Calculated properties

crystal, symmetry, case, method, remark, result
a free-standing (0001) film of 4 cation layers cut from hexagonal (P-3m1) La2O3, -, "indexed on a 3.9 × 3.9 × 6.1 Å cell, 2×2 cell, with 1 × (3 O replaced by 2 N) on each face per 53 Å² cell", r²SCAN+rVV10, not checked against measurements; the k-mesh can miss a band edge, ionization energy averaged over both surfaces 4.12 eV; mean of the top- and bottom-surface EAs 2.16 eV; calculated electronic band gap (counting any surface states) 2.0 eV
silicon carbodiimide nitride (Si2CN4), Aea2, Re substituting for Si, r2SCAN, -, rhenium Bader net charge at a total defect charge of +2 2.31 e; rhenium Bader net charge at a total defect charge of +1 2.13 e; rhenium Bader net charge at a total defect charge of 0 1.82 e; rhenium Bader net charge at a total defect charge of -2 1.23 e; rhenium Bader net charge at a total defect charge of -3 0.93 e
interstitial Y in amorphous TaC, -, "relaxed from the largest voids, mean over sites", r2SCAN, this method missed its lab check; a learned potential made the glass; the glass settled further at some sites; other atoms move most in some hops; single hops understate the barrier to diffusion, minimum migration energy for one hop 2.61 eV
sinoite (disilicon dinitride oxide), -, "Ge substituting for Si, net spin 1 μB at charge -1 and 0 μB at charge -2", HISS + one-dimensional multiphonon theory with HSE06 coupling, "one charge is never the lowest (negative U); it has rearranged away from the named sites; the same atoms are lower as another defect; one vibration describes it poorly; depends on where the coupling is taken; such values missed their lab check badly, and real capture can be far faster", "electron capture cross-section σ_n at 300 K via direct multiphonon emission, defect charge q = -1 before capture 4e-18 cm²"
α-cristobalite SiO2(101) surface with 4.9 single silanol groups per nm², -, "O atom (in C10H10LaO3; bonded to O and C; one of 2 alike) of the adsorbed product of the step O-La(C5H5)2* + O3 → O-La(C5H5)(C5H5O3)* (earlier: LaCp3 binds at O-H and loses Cp as CpH), coverage 0.61 per nm²", r²SCAN ΔSCF on r²SCAN+rVV10 geometries, "its lab check passed, but had no case like this; the product may have lower forms; less sure, as electrons probably drifted into a level that the hole pulls down", "O 1s core-level binding energy (CLBE, from the surface's pre-adsorption vacuum level, aligned to one measured peak) 538.47 eV; binding energy offset of the oxygen 1s photoemission peak from the substrate's own peak 0.50 eV; O 1s core-level shift from the substrate line (final-state part only) -0.60 eV"
gaseous SnCl2(NMe3), -, name: dichloro(trimethylamine)tin, binary-encounter-Bethe (BEB) theory on G0W0 levels//ωB97X-D3(BJ), not checked against measurements, Maxwellian electron-impact ionization rate coefficient at T_e = 2 eV 7.5e-16 m³/s; Maxwellian electron-impact ionization rate coefficient at T_e = 3 eV 5.7e-15 m³/s; Maxwellian electron-impact ionization rate coefficient at T_e = 5 eV 3.5e-14 m³/s; Maxwellian electron-impact ionization rate coefficient at T_e = 10 eV 1.7e-13 m³/s
amorphous ternary oxide containing indium and zinc in a mole ratio of 1 to 1, -, "O atom (bonded to 3 In; 3.32 Å from the defect) at an O vacancy (charge 0; the missing O was bonded to 4 In; nearest metals In at 1.4 Å, In at 2.0 Å, In at 2.4 Å, In at 2.5 Å and Zn at 3.3 Å)", HSE06 on r²SCAN geometries, such values missed their lab check; a learned potential made the glass, electric quadrupole coupling constant C_Q of the O-17 nucleus 6.48 MHz
"initially bare TiN(100), then modified (N replaced by 2 O: 8.4 per nm²)", -, "recoil ejection of O from the surface, kick along the outward normal to the O atom, which has 3 O-Ti bonds to the surface and lies 0.21 Å below the highest atom, 0.71 nm² cell at 0 K, one trajectory after a recoil of 11.51 eV", r²SCAN molecular dynamics, -, atomic-sphere magnetic moment of the O at t = 48.95 fs 1.18 μ_B; atomic-sphere magnetic moment of the O at t = 63.02 fs 1.22 μ_B